Simulation summary

| Compound | System | Theory | Remark | Shortest bond from adsorbate B to surface N [Å] |
|---|---|---|---|---|
| BF3/c-TaN(100), clean surface, distorted | non-dissociative adsorption, θ = 0.65 nm⁻² | rev-vdW-DF2 | the thin slab distorts; the surface is metastable, as it has a lower form | 1.51 |